First-principles data

Q: What does HISS give for In-site W with added H close to the a-Al₂O₃/a-In₃GaZn₂O₈ interface (d_int = 2.5 Å (in a-In₃GaZn₂O₈, from interface #1)) (remark: one site in one model; a metastable level in HSE06; the glass itself may hold the carrier; includes a wider rearrangement of the stack; the same calculation in HSE06 missed its lab check)?
A: The transition level above valence band of amorphous In3GaZn2O8 (+3/+2) is 2.61 eV.

Task: estimate the DFT (r2SCAN) result for an O-vacancy defect with NH added, near the a-HfO₂/a-In₃GaZn₂O₈ heterointerface (d_int = 0.5 Å (in a-In₃GaZn₂O₈, from interface #1)) (remark: one site in one model; one charge is only metastable; the glass itself may hold the carrier; the passivant doesn't stay bonded at the defect; the same calculation in HSE06 missed its lab check).
Answer: transition level above valence band of amorphous In3GaZn2O8 (+1/0) -0.47 eV